Computed values

tetragonal VZr₄C₄ in I4/m; DFT-r2SCAN; D(E) averaged from about 0.2 eV below to about 0.2 eV above E_F: 0.397 states/eV per atom; spin polarization P close to the Fermi level: 26.10 %; Hill shear modulus: 136.3 GPa; Hill Young's modulus E_H: 327.8 GPa; C11: 356.8 GPa; C12: 93.73 GPa